DFT results

formula & symmetry & theory & remark & result & observed \\
\hline
Eu₂AlSiO₆ & P4/mmm, tetragonal & HSE06 & - & net magnetic moment μ 1.3 μ_B/atom & - \\
Pb₂OF₂ & P4₂/mcm, tetragonal & r2SCAN+rVV10 & - & net magnetic moment μ 0.0 μ_B/atom & - \\
ZrIBr & R3m & r2SCAN+D4 & the crystal is unstable & iodine loss energy referenced to the elemental solid 1.36 eV per I atom & - \\
MnFe₂TiS₄ & P4̄2m, tetragonal & r²SCAN & - & theoretical lowest direct bandgap 0.73 eV & - \\
AlSb & Pa3̄, cubic & PBE & - & formation energy -0.1 eV atom⁻¹ & AlSb (F-43m): formation enthalpy = -50.4 kJ/mol (298 K) \\
LiCu & P4/nmm, tetragonal & r²SCAN & - & theoretical energy band gap 0.0 eV & - \\
FeNi3B5 & Cmcm & r²SCAN & - & highest magnetic moment on any atom 2.34 μB; magnetization 0.00 T; Fermi-level spin polarization magnitude 0.0 %; min(E_non-FM) − E_FM -24 meV per magnetic atom & - \\
Ta₁₀O₇ & I4/mmm, tetragonal & PBE & - & net magnetic moment μ 0.0 μ_B/atom & - \\
Sc₂CF₂ & R3̄m, rhombohedral & DD-r2SCANH & - & theoretical energy band gap 2.2 eV & - \\
Cs₆NaSbTe & P6̄, hexagonal & r²SCAN & - & theoretical lowest direct bandgap 0.52 eV & - \\
KMnVO4 & P-3 & r2SCAN+U & - & formation energy -2.3 eV atom⁻¹ & - \\
EuW₂B₆ & Immm, orthorhombic & PBE & - & highest magnetic moment on any atom 6.48 μB; magnetization 0.78 T; Fermi-level spin polarization magnitude 24 %; min(E_non-FM) − E_FM 11 meV per magnetic atom & - \\
LiAgCrO₄ & Imma, orthorhombic & r²SCAN & - & net magnetic moment μ 0.0 μ_B/atom & - \\
ZrOS & P2₁3, cubic & HSE06 & - & theoretical lowest direct bandgap 4.24 eV & - \\
LiGdSi & P6̄2m, hexagonal & PBE & - & mass density 5.17 g/cm3; energy above the lowest-energy combination of other phases -49 meV per atom; cohesive energy per atom 3.87 eV atom⁻¹; total DOS at the Fermi energy 0.07 per eV per atom & - \\
quaternary Heusler MnCoRhSn & - & r²SCAN & - & mass density 9.64 g/cm3; energy above the lowest-energy combination of other phases -3 meV per atom; cohesive energy per atom 4.53 eV atom⁻¹; total DOS at the Fermi energy 0.30 per eV per atom & - \\